First-principles data

At the r²SCAN level, the (001) surface of β-SbO2 in C2/c (14.3 Å film) shows a ⟨dNN⟩ of 1.998 Å, a vertical distance between the film's topmost and bottommost nuclei of 13.59 Å and a shortest interatomic distance d_min of 1.946 Å.
At the GGA-PBE level, the TaNbMo3 (11-20) surface in R3m (9.1 Å thick) shows a ⟨dNN⟩ of 2.680 Å, a vertical distance between the film's topmost and bottommost nuclei of 6.764 Å and a shortest interatomic distance d_min of 2.635 Å.
According to GGA-PBEsol, the (11-20) surface of CoRhAl in P3m1 (4.0 Å film) has a ⟨dNN⟩ of 2.432 Å, a vertical distance between the film's topmost and bottommost nuclei of 2.851 Å and a shortest interatomic distance d_min of 2.204 Å.
According to GGA-PBEsol, the GaVC2 (11-20) surface in P63mc (6.6 Å thick) has a ⟨dNN⟩ of 1.889 Å, a vertical distance between the film's topmost and bottommost nuclei of 5.293 Å and a shortest interatomic distance d_min of 1.817 Å.
At the GGA-PBEsol level, the CoRuAl2 (1 1 0) surface in P4/mmm (4.1 Å thick) shows a ⟨dNN⟩ of 2.427 Å, a vertical distance between the film's topmost and bottommost nuclei of 2.216 Å and a shortest interatomic distance d_min of 2.396 Å.
According to GGA-PBE, the ilmenite-type magnesium metagermanate (0001) surface in R-3 (18.6 Å thick) has a ⟨dNN⟩ of 1.918 Å, a vertical distance between the film's topmost and bottommost nuclei of 16.74 Å and a shortest interatomic distance d_min of 1.866 Å.
At the GGA-PBEsol level, the (11-20) surface of Sr2NI in R-3m (7.9 Å film) shows a ⟨dNN⟩ of 2.640 Å, a vertical distance between the film's topmost and bottommost nuclei of 6.951 Å and a shortest interatomic distance d_min of 2.372 Å.
At the PBE+D3(BJ) level, an ultrathin sheet of WMo2S6 in Cm (1-layer) shows a ⟨dNN⟩ of 2.405 Å, a z_max − z_min of the atomic positions of 3.140 Å and a length of lattice vector a of 5.468 Å.
According to PBE+D3(BJ), an ultrathin sheet of niobium diselenide in P63/mmc (5L) has a ⟨dNN⟩ of 2.594 Å, a z_max − z_min of the atomic positions of 27.88 Å and an average interlayer spacing of 6.124 Å.
At the GGA-PBEsol level, the ordered Mg0.2Cd0.8Se (1 0 0) surface in I-4m2 (8.6 Å thick) shows a ⟨dNN⟩ of 2.574 Å, a vertical distance between the film's topmost and bottommost nuclei of 6.952 Å and a shortest interatomic distance d_min of 2.520 Å.
At the GGA-PBEsol level, the Hf2ZrC3 (10-10) surface in P-3m1 (8.5 Å thick) shows a ⟨dNN⟩ of 2.183 Å, a vertical distance between the film's topmost and bottommost nuclei of 7.138 Å and a shortest interatomic distance d_min of 2.116 Å.
According to PBE+D3(BJ), a sheet of ZrSnS4 in P2/m (2 layers) has a ⟨dNN⟩ of 2.557 Å, a z_max − z_min of the atomic positions of 8.745 Å and an average interlayer spacing of 5.791 Å.
According to GGA-PBE, the Co2Cu (1 0 0) surface in I4/mmm (5.1 Å thick) has a ⟨dNN⟩ of 2.345 Å, a vertical distance between the film's topmost and bottommost nuclei of 3.971 Å and a shortest interatomic distance d_min of 2.257 Å.
According to GGA-PBEsol, the Bi3SbSe2Te4 (0 1 0) surface in Cm (8.6 Å thick) has a ⟨dNN⟩ of 2.776 Å, a vertical distance between the film's topmost and bottommost nuclei of 6.857 Å and a shortest interatomic distance d_min of 2.606 Å.
At the GGA-PBE level, the (110) surface of AgCuZn2 in P4/mmm (6.4 Å film) shows a ⟨dNN⟩ of 2.603 Å, a vertical distance between the film's topmost and bottommost nuclei of 4.384 Å and a shortest interatomic distance d_min of 2.517 Å.
At the PBE+D3(BJ) level, a sheet of Hg2GeO4 in Fddd (1 layer) shows a ⟨dNN⟩ of 1.840 Å and a z_max − z_min of the atomic positions of 2.259 Å.